[HSE06] CuAgCo2(11-20) surface (R3m, rhombohedral), d_slab = 3.9 Å (remark: doubtful: the run may have ended in a false, metastable or unconverged electronic or spin state): net magnetic moment = 1.04 μB/atom
[r2SCAN] Ni5Pd4Fe4(100) surface (I4/m, tetragonal), d_slab = 9.4 Å: calculated band gap = 0.00 eV
[mBEEF] CdMgSSe(010) surface (Pm, monoclinic), d_slab = 14.6 Å (remark: doubtful: it includes the strain energy of another functional's geometry): surface energy = 0.45 J/m2
[r2SCAN+D3(BJ)] NbRuO4(100) surface (P-42_1m, tetragonal), d_slab = 4.8 Å: work function = 5.92 eV
[r2SCAN] CuPt3Ca2 (R-3m, rhombohedral): elastic constant C33 = 210.9 GPa, elastic constant C44 = 41.58 GPa, Poisson's ratio (Hill average) = 0.314, longitudinal speed of sound in a polycrystal = 4.249 km/s, transverse speed of sound in a polycrystal = 2.212 km/s, elastic Debye temperature = 281.0 K
[PBEsol] Sc6Ge2PTe3 (C2/m, monoclinic): bulk modulus = 78 GPa
[PBEsol+D3(BJ)] calcium nitride fluoride(001) surface (Fd-3m, cubic), d_slab = 9.9 Å: electron affinity = 0.50 eV
[PBEsol] GaS (Pnnm), I substituting for S, 1 in 16: calculated widest gap near the Fermi level = 1.498 eV, calculated gap between filled and empty levels = 0.000 eV; vs measured: undoped GaS (phase not stated): band gap 2.5 eV (indirect, bulk)
[HSE06] CaAsP2 (P-1, triclinic): volume = 21.5 Å³/atom
[PBEsol] GaIn5As2Sb4(100) surface (C2, monoclinic), d_slab = 6.7 Å: electron affinity = 4.51 eV
[PBEsol] Pd7Ir (Fm-3m, cubic), neutral vacant Pd site (VPd) (next to 2 Ir and 10 Pd), 32 atoms per supercell: density of states within about 0.4 eV of the Fermi level = 1.581 states/eV per atom
[vdW-DF-cx] GaCa5Ge2 (I4/mcm, tetragonal), neutral Ge-on-Ga antisite (GeGa), 32 atoms per supercell (remark: doubtful: the average over energy may be far from the value at the Fermi level itself, and can even change the other way): density of states within about 0.4 eV of the Fermi level = 0.579 states/eV per atom
[HSE06] MoZrGe(010) surface (Pnma, orthorhombic), d_slab = 5.3 Å (remark: doubtful: it includes the strain energy of another functional's geometry): surface energy = 2.56 J/m2
[HSE06] Pd5PtY2 (Pbam, orthorhombic), neutral Kr interstitial (Kr_{i}), 32 atoms per supercell: density of states within about 0.4 eV of the Fermi level = 0.242 states/eV per atom
[r2SCAN+rVV10] GaCr3Zn2Se8 (R-3m, rhombohedral), neutral vacant Se site (VSe) (next to 3 Cr and 1 Zn), 28-atom cell, chemical potentials of the pure elements (remark: not the ground state; doubtful: it includes the strain energy of another functional's geometry): formation energy = 3.27 eV
[HSE06] Fe2La2CSi2 (C2/m, monoclinic): formation energy = -0.24 eV/atom